Computed values

- MgPd3 (I4/mmm, no. 139): PBEsol+SOC (remark: doubtful: the average over energy may be far from the value at the Fermi level itself, and can even change the other way) density of states within about 0.2 eV of the Fermi level 0.692 states/eV per atom
- Al2ZnGeO6 (P-6m2, no. 187): PBEsol density of states within about 0.2 eV of the Fermi level 0.082 states/eV per atom
- Ta4C3P (R-3m, no. 166): optPBE-vdW density of states within about 0.2 eV of the Fermi level 0.404 states/eV per atom
- Sn2AuPdLa (P4/nmm, no. 129): r2SCAN density of states within about 0.2 eV of the Fermi level 0.387 states/eV per atom